DFT results

1. AlZnSiSb3 (space group Cm): r2SCAN+rVV10 heat of formation -0.1 eV atom⁻¹
2. SrZrB2O6 (space group R-3): DFT-r2SCAN heat of formation -3.2 eV atom⁻¹
3. HgAg2Ca2 (space group P4/mbm): r2SCAN+rVV10 ρ_calc 6.76 g/cm3, signed distance to the hull of all other phases (positive above) 69 meV per atom, atomization energy per atom 2.63 eV atom⁻¹, DOS at E_F 0.53 per eV per atom
4. (11-1)-oriented beryllium diphosphide surface (space group C2/c): the study of adsorption in HSE06+D4 (starting from r2SCAN's structures) E_ads(O) from HSE06+D4 -0.38 eV, E_ads(S) from HSE06+D4 -0.28 eV, HSE06+D4 adsorption energy difference (O minus S) -0.091 eV